the LaGa3(0 0 1) surface (C2/m) (d_slab = 13.9 Å) was studied in DFT-LDA, where its electron work function equals 4.05 eV.
the D022 MoNi3(1 0 0) surface (d_slab = 3.5 Å) was studied in r2SCAN meta-GGA, where its electron work function equals 4.91 eV.
Within vdW-DF2, the TaIr5(0 1 0) surface (Cmmm) (d_slab = 5.8 Å) is found to have an electron work function of 5.45 eV.
the Ag2SbTe2Se(1 1 0) surface (Cmc21) (d_slab = 12.4 Å) was studied in r2SCAN meta-GGA, where its electron work function equals 5.26 eV.
Within r2SCAN+rVV10, a 2D sheet of SnSiTe3 (P-31m) (number of layers: 1) is found to have an electron work function of 4.98 eV.
the WGeAs(0 1 0) surface (C2/m) (d_slab = 8.1 Å) was studied in r2SCAN+SOC, where its electron work function equals 4.84 eV.
A thin (10-10)-oriented layer of InBiO2 (thickness t ≈ 9 Å (ordered-cell indices), Sb substitution at the outermost Bi sites) was studied in HISS+SOC (remark: doubtful), where its electron work function equals 4.33 eV.
Within DFT (PBEsol), the AgGa3Al(10-10) surface (P63mc) (d_slab = 5.1 Å) is found to have an electron work function of 4.24 eV.
Within DFT (PBEsol), the Mg5Zr4(1 1 0) surface (I4/mmm) (d_slab = 13.9 Å) is found to have an electron work function of 3.77 eV.
Within r2SCAN+SOC, the TaW6(0 0 1) surface (I4/mmm) (d_slab = 11.1 Å) is found to have an electron work function of 4.12 eV.
Within r2SCAN+rVV10, the NiCu2Sn4(0 1 0) surface (C2/m) (d_slab = 4.1 Å) is found to have an electron work function of 4.64 eV.
the TiIr2In(1 1 0) surface (P4/mmm) (d_slab = 4.2 Å) was studied in r2SCAN meta-GGA, where its electron work function equals 4.61 eV.